DFT results

scalar-relativistic r2SCAN gives the cadmium–iridium neutral-atom pair in isolation (lowest electronic state located, positive if the negative end points away from Ir) an electric dipole moment at an internuclear distance of 0.9 Å of 1.95 D, an electric dipole moment at an internuclear distance of 1 Å of 1.55 D, an electric dipole moment at an internuclear distance of 1.1 Å of 2.38 D, an electric dipole moment at an internuclear distance of 1.2 Å of 2.11 D, an electric dipole moment at an internuclear distance of 1.3 Å of 1.68 D and an electric dipole moment at an internuclear distance of 1.4 Å of 1.05 D.
PBE0-D3(BJ) predicts that gaseous GeF4(NHMe2) has a molecular dipole of 6.90 D, a HOMO level of -9.59 eV, a calculated HOMO–LUMO gap of 8.72 eV, a ZPE of 280.1 kJ mol⁻¹, a standard-state entropy at 298 K of 413 J/(mol K) and a strongest IR band position (harmonic) of 715 cm-1.
scalar-relativistic r2SCAN gives the iodine–rhenium neutral-atom pair in isolation (lowest electronic state located, positive if the negative end points away from Re) an electric dipole moment at an internuclear distance of 0.4 Å of 1.34 D, an electric dipole moment at an internuclear distance of 0.45 Å of 2.20 D, an electric dipole moment at an internuclear distance of 0.5 Å of 3.77 D, an electric dipole moment at an internuclear distance of 0.6 Å of -0.92 D, an electric dipole moment at an internuclear distance of 0.7 Å of -5.05 D and an electric dipole moment at an internuclear distance of 0.8 Å of -4.65 D.
ωB97M-V without VV10//ωB97X-D3(BJ) predicts that gaseous MgMe2 (name: dimethylmagnesium) has a μ_tot of 0.00 D.
ωB97M-V without VV10//ωB97X-D3(BJ) predicts that gaseous Al(iPr) (name: isopropylaluminium) has a μ_tot of 0.61 D.
PBE0-D3(BJ) predicts that gaseous ScI (remark: a ground state's spin is unsure) has a molecular dipole of 3.99 D, a HOMO level of -4.96 eV, a calculated HOMO–LUMO gap of 2.73 eV, a ZPE of 1.6 kJ mol⁻¹, a standard-state entropy at 298 K of 254 J/(mol K) and a strongest IR band position (harmonic) of 263 cm-1.
rev-vdW-DF2 predicts that gaseous Al2(C3H7S)6 (C3H7S has SMILES CC(C)[S-]) (from the crystal with space group P-1, 1 formula unit per primitive cell, an ordered model of a disordered crystal) has a total dipole moment μ_tot of 0.00 D and a mean Al-S bond length of 2.285 angstrom.
scalar-relativistic r2SCAN gives an isolated pair of neutral Se and Sr atoms (lowest electronic state found, positive if the Sr end is positive) an electric dipole moment at an internuclear distance of 2.2 Å of 8.48 D and an electric dipole moment at an internuclear distance of 2.4 Å of 9.93 D.
PBE0-D3(BJ) predicts that gaseous Al(SiCl3)Cl2 has a molecular dipole of 0.20 D, a HOMO level of -8.50 eV, a calculated HOMO–LUMO gap of 6.15 eV, a ZPE of 25.3 kJ mol⁻¹, a standard-state entropy at 298 K of 451 J/(mol K) and a strongest IR band position (harmonic) of 579 cm-1.
scalar-relativistic r2SCAN predicts that an isolated pair of neutral S and Mn atoms (lowest electronic state found, positive if the Mn end is positive) has an electric dipole moment at an internuclear distance of 0.5 Å of 4.04 D, an electric dipole moment at an internuclear distance of 0.6 Å of 3.25 D, an electric dipole moment at an internuclear distance of 0.7 Å of 2.17 D, an electric dipole moment at an internuclear distance of 0.8 Å of 2.50 D, an electric dipole moment at an internuclear distance of 0.9 Å of 2.20 D and an electric dipole moment at an internuclear distance of 1 Å of 2.13 D.
ωB97X-D3(BJ) gives gaseous Hf(OSiH2OSiH2Cl)CpCl2 a μ_tot of 2.94 D.
ωB97M-V without VV10//ωB97X-D3(BJ) gives gaseous GaBr3(C2H4) (name: tribromo(ethylene)gallium) a μ_tot of 3.78 D.